* rock-salt ZnO in Fm-3m, -0.8% biaxial strain in the (001) plane: DFT (PBEsol) electron band mass 0.18 m_0; vs measured: unstrained ZnO (wurtzite, P63mc): electron mass = 0.28 m_e (isotropic)
* sarcopside-type Ni₃O₈P₂, at 9 gigapascals: DFT (r2SCAN) electron band mass 2.49 m_0